First-principles data

Within r2SCAN+rVV10, against HSE06's band edges, a Se interstitial (Seᵢ) in GaMg₂AgTe₄ (I4̄2m, #121) is found to have a donor ionisation energy (EC − ED) of 1.93 eV, an acceptor level position above Ev of 1.87 eV and an ionization energy of the deepest defect level, measured from the nearer band edge of 0.31 eV.

A Cl interstitial (Clᵢ) in WGd₂O₆ (P2₁2₁2₁, #19) was studied in r2SCAN, where its Cl binding energy (one added atom) equals -2.06 eV, its change in cell volume induced by one extra chlorine atom equals 12.5 Å3 and its difference in total cell magnetic moment (with minus without one interstitial Cl atom) equals 1 μ_B.

The (100) surface plane of Pd₆P (P2₁/c, #14) was studied in r2SCAN, where its surface energy γ equals 1.5 J m-2.

Within r2SCAN, Ag2C3S3 (P-1) is found to have a crystal density of 4.13 g/cm³, an energy relative to competing phases of 172 meV/atom, a crystal binding energy relative to isolated atoms of 4.56 eV per atom and a density of states at the Fermi level of 0.08 per eV per atom.

Within r2SCAN+rVV10, NiNb₂Se₅ (Cmcm, #63) is found to have a magnetic moment of 0.0 μB/atom.

Within r2SCAN, YNa₅O₄ (Pbca, #61) is found to have a heat of formation of -2.0 eV per atom.

Within r2SCAN+rVV10, Zr₄GaSe₈ (R3̄m, #166) is found to have a heat of formation of -1.4 eV per atom.

GaCrB₂O₆ (R3̄, #148) was studied in r2SCAN, where its bulk elastic modulus equals 215 GPa.

Er₄Sb₃ (I4̄3d, #220) was studied in r2SCAN+rVV10 (remark: 4f levels left out), where its computed E_gap equals 0.0 eV.

Within r2SCAN, Hf₂Ge (P6̄2m, #189) is found to have a bulk elastic modulus of 140 GPa.

γ-InSe (R3m) was studied in DD-r2SCANH with spin-orbit coupling, where its DD-r²SCANH Eg(min. direct) − Eg(fundamental) equals 0.00 eV.

Ga₂AuPr (R3̄m, #166) was studied in r2SCAN (remark: 4f moments left out), where its magnetic moment equals 0.0 μB/atom.

Within r2SCAN, Mo₂In₁₈NiO₃₆ (P1, #1) is found to have a heat of formation of -1.7 eV per atom.

Within RPBE, the (111) surface plane of Pd₃Ge₂ (Cmcm, #63) is found to have a vacuum work function of 4.4 eV.

Within RPBE, the (201) surface plane of InNi₂Pu₂ (P4/mbm, #127) is found to have a RPBE-calculated oxygen adsorption energy ΔE_O* of -1.638 eV, a DFT-RPBE OOH adsorption energy of 2.40 eV and a difference in adsorption energy (O minus OOH) calculated with the RPBE functional of -4.04 eV.

The (101̄1) surface plane of Al₂GaAg (R3̄m, #166) was studied in r2SCAN, where its surface energy γ equals 0.7 J m-2.